NH$_2$/NH-terminated β-Si$_3$N$_4$(0001) (6.0 NH$_2$ nm⁻², 6.0 NH nm⁻²), reaction N-H* + WF6 → N-WF5* + HF (first ligand exchange), in-plane supercell area 1.50 nm² / r²SCAN+rVV10 (remark: other bonds change too) / transition-state interatomic distance of the W–N bond made in the reaction 1.90 Å / TS bond length of the N–H bond that is cleaved 1.08 Å / TS bond length of the W–F bond that is cleaved 2.56 Å / lower bound on the imaginary mode frequency at the first-order saddle point 188 cm-1